Simulation summary

When the (100) facet of AlCoGe in P4/nmm (9.7 Å slab) is calculated with DFT-r2SCAN, the electronic density of states near the Fermi level (within about 0.2 eV) is 0.414 states/eV per atom, the near-EF spin polarization is -12.59 % and the maximum site-projected spin moment is 0.213 Bohr magnetons.